Calculations on the SeWS/SWSe bilayer of Janus WSSe in the AbA BcB configuration (out-of-plane pressure of 8 GPa, stacking labeled bottom to top, anions in uppercase) with HSE06 on r²SCAN+rVV10 geometries (remark: not checked against measurements) yield a splitting of the top two valence bands at K of 169 meV and a mean electrostatic potential at the upper layer's atoms minus the lower's of -150.2 mV.